When SbSBr (antimony sulfobromide) (C2/m) (at 2 GPa) is calculated with rVV10, the minimum optical phonon frequency ω_min at the Γ point (imaginary modes negative) is 53.07 cm-1.

When Lu₂RhNi₃ (R-3m) is calculated with PET-OMat-S (machine-learned potential), the minimum optical phonon frequency ω_min at the Γ point (imaginary modes negative) is 89.04 cm-1.

When spinel nickel germanate (+1% biaxial strain in the (001) plane) is calculated with PET-OMat-S (machine-learned potential), the minimum optical phonon frequency ω_min at the Γ point (imaginary modes negative) is 144.3 cm-1.

We ran optB88-vdW on Ag₂SI₄ (I4/m) and found that its minimum optical phonon frequency ω_min at the Γ point (imaginary modes negative) is 37.08 cm-1.

We ran PET-OMat-S (machine-learned potential) on Sr₄BiTe₂Br (I4/mmm) and found that its minimum optical phonon frequency ω_min at the Γ point (imaginary modes negative) is 42.84 cm-1.

We ran Stillinger-Weber (force field) on HgZnSSe (R3m) and found that its minimum optical phonon frequency ω_min at the Γ point (imaginary modes negative) is 68.91 cm-1.

When NaMgAt3 (P63/mmc) (at 3 GPa) is calculated with PBEsol, the minimum optical phonon frequency ω_min at the Γ point (imaginary modes negative) is -63.25 cm-1.

We ran PBEsol on CuAlSn₂O₆ (R3) (at 4 GPa) and found that its minimum optical phonon frequency ω_min at the Γ point (imaginary modes negative) is 91.79 cm-1.

We ran optPBE-vdW on CaAgSCl (R3m) and found that its minimum optical phonon frequency ω_min at the Γ point (imaginary modes negative) is 84.87 cm-1.

When LiO (lithium peroxide) (P4₂/mnm) (at 10 GPa) is calculated with PBEsol, the minimum optical phonon frequency ω_min at the Γ point (imaginary modes negative) is -77.37 cm-1.

When YCo₂Ge₂ (I4/mmm) is calculated with MACE-MPA-0 (machine-learned potential), the minimum optical phonon frequency ω_min at the Γ point (imaginary modes negative) is 102.1 cm-1.

When La₂Ge₂Se (R-3m) (at 2 GPa) is calculated with HSE06, the minimum optical phonon frequency ω_min at the Γ point (imaginary modes negative) is 94.19 cm-1.

We ran PBEsol on BaRuNiAs2 (I-4m2) and found that its minimum optical phonon frequency ω_min at the Γ point (imaginary modes negative) is 89.43 cm-1.

When ZrRuAl (P-62m) is calculated with PET-OMat-S (machine-learned potential), the minimum optical phonon frequency ω_min at the Γ point (imaginary modes negative) is 113.4 cm-1.

We ran r2SCAN on Na2TlAsSe4 (I-42m) and found that its minimum optical phonon frequency ω_min at the Γ point (imaginary modes negative) is 23.72 cm-1, its relative permittivity εr (electronic contribution, averaged over directions) is 5.570 and its mean long-wavelength refractive index is 2.360.

When ZrAuAl (F-43m) is calculated with PBEsol, the minimum optical phonon frequency ω_min at the Γ point (imaginary modes negative) is 194.7 cm-1.

When PoSe2 (C2/m) is calculated with rVV10 (remark: doubtful: it relaxed to a cell whose proportions differ from the given one's by over 8%), the minimum optical phonon frequency ω_min at the Γ point (imaginary modes negative) is 25.30 cm-1.

We ran MACE-MPA-0 (machine-learned potential) on MgSc2Ru (P4/mmm) (on the lattice of MgSc2Zr) and found that its minimum optical phonon frequency ω_min at the Γ point (imaginary modes negative) is 93.78 cm-1.

When Ba₂Ca₂Au₄As₃P (Cm) is calculated with PBEsol, the minimum optical phonon frequency ω_min at the Γ point (imaginary modes negative) is 49.44 cm-1.

We ran PBEsol on Ca2MgN2 (C2/m) (+1% biaxial strain in the (001) plane, other dimensions held) and found that its minimum optical phonon frequency ω_min at the Γ point (imaginary modes negative) is 146.8 cm-1.

When CuAl2-type CuIn₂ (I4/mcm) is calculated with PBEsol, the minimum optical phonon frequency ω_min at the Γ point (imaginary modes negative) is 72.64 cm-1.

When In2Ga3BAs6 (Pmm2) is calculated with r2SCAN, the minimum optical phonon frequency ω_min at the Γ point (imaginary modes negative) is 41.12 cm-1, the isotropic average of the lattice thermal conductivity tensor at 300 K is 10.31 W m⁻¹ K⁻¹ and the orientation-averaged phonon thermal conductivity at 300 K for isotopically pure material is 10.40 W m⁻¹ K⁻¹.

When K3ClBr2 (P-3m1) is calculated with r2SCAN, the minimum optical phonon frequency ω_min at the Γ point (imaginary modes negative) is 59.50 cm-1.

When K₂LiAs (R3m) is calculated with PBEsol, the minimum optical phonon frequency ω_min at the Γ point (imaginary modes negative) is 101.3 cm-1, the isotropic average of the lattice thermal conductivity tensor at 300 K is 1.008 W m⁻¹ K⁻¹, the lattice thermal conductivity perpendicular to the c axis at 300 K is 1.189 W m⁻¹ K⁻¹, the κL,c(300 K) is 0.646 W m⁻¹ K⁻¹ and the orientation-averaged phonon thermal conductivity at 300 K for isotopically pure material is 1.014 W m⁻¹ K⁻¹.